When HfCl4 adsorbed on a full inhibitor layer of trimethoxy(phenyl)silane (bound by SiPh(OMe)3 + H* → SiC8H11O2* + CH4O; 2.1 per nm²) on amorphous SiO2 surface bearing 4.1 OH groups per nm² (in-plane cell area 1.45 nm², pressure of the gas 10 Pa) is calculated with transition-state theory on r2SCAN+rVV10 (remark: not checked against measurements; one patch of a glass that a learned potential made; the slab has a lower form; with estimated vibrations), the base-10 logarithm of the equilibrium fractional coverage of the intact adsorbate at 250 °C, without reactions is -0.6.